Computed values

UOS in P4/nmm
functional: PBEsol
E_f: -2.4 eV/atom

FrK2H3 in P-3m1, (11-20) surface, 8.3 Å film
functional: r2SCAN
ionization potential (IP): 3.4 eV

(100)-oriented Ni8SnAs2 surface in P-1, 8.2 Å thin film
functional: HSE06
calculated band gap: 0.0 eV

HfNi2Si2 in P4/nmm, V_Ni⁰ defect (5-fold site), 40 atoms per supercell
functional: HSE06
DOS near EF (about ±0.4 eV): 0.355 states/eV per atom

Pd8AuSn6 in R-3
functional: HSE06
remark: doubtful: it includes the strain energy of another functional's geometry
E_f: -0.6 eV/atom

Sr6AsPSb2 in Pmm2
functional: r2SCAN
cell volume per atom: 35 Å³ per atom

HfNi7Mn8 in Cmmm, middle pair
functional: r2SCAN+rVV10
remark: doubtful: the cells may differ in a second way, such as a distortion that only some of them made, so their differences needn't come from the stated change
DOS near EF (about ±0.4 eV): 0.498 states/eV per atom
electron spin polarization in an energy window around EF: -35.75 %
E_int of the pair (< 0 for attraction): -0.362 eV

YIrAsO in P4/nmm, V_Ir⁰ defect, 32-atom cell, chemical potentials of the pure elements
functional: r2SCAN+SOC
remark: doubtful: it includes the strain energy of another functional's geometry
E_f: 0.1 eV

Mg5Zn in P-6m2, (11-20) surface, 9.4 Å film
functional: MS0
remark: doubtful
DOS near EF (about ±0.2 eV): 0.403 states/eV per atom

ScPtIn2 in Cmcm, (001) surface, 11.4 Å film
functional: HSEsol
calculated band gap: 0.0 eV

CoSi4 in I4/mmm, Ge_Si defect, 1 out of 20
functional: BEEF-vdW
DOS near EF (about ±0.4 eV): 0.302 states/eV per atom

(10-10)-oriented AuAg2In surface in P-3m1, 13.1 Å thin film
functional: HSE06
vacuum work function: 4.2 eV